HISS run on oxygen interstitial near the heterointerface of an amorphous Al2O3 film on amorphous In3GaZn2O8, located 2.6 Å inside the amorphous In3GaZn2O8 layer from interface 2, coordinated by 1 O + 1 Zn at charge +1 and by 1 Ga + 1 In + 1 Zn at charge -2 (remark: one site in one model; its depth differs with its charge; the same calculation in HSE06 missed its lab check) finished: (0/-2) charge transition level above the a-In3GaZn2O8 VBM = 1.83 eV
r²SCAN run on gallium on the hafnium site near the interface of a-HfO2 on a-In3GaZn2O8, 0.1 Å deep in the a-In3GaZn2O8 layer measured from interface 1, bonded to 6 O (remark: one site in one model; a metastable level in HSE06; the glass itself may hold the carrier; involves a charge at which the stack's own anions bond to each other; the same calculation in HSE06 missed its lab check) finished: (+1/0) charge transition level above the a-In3GaZn2O8 VBM = 0.55 eV